Simulation summary

[PET-OMAD-S (machine-learned potential)] Ga2AlBN4 (P-42m, #111): C44 = 177.6 GPa, Poisson's ratio from the Hill-averaged bulk and shear moduli = 0.243, Vickers hardness (empirical model) = 20.69 GPa, polycrystalline longitudinal sound velocity = 8.943 km/s, isotropic aggregate V_S = 5.208 km/s, elastic Debye temperature θ_D = 809.8 K
[PET-OMat-S (machine-learned potential)] NiCu2In (P4/mmm, #123): C44 = 63.09 GPa, Poisson's ratio from the Hill-averaged bulk and shear moduli = 0.345, polycrystalline longitudinal sound velocity = 4.574 km/s, isotropic aggregate V_S = 2.227 km/s, elastic Debye temperature θ_D = 310.9 K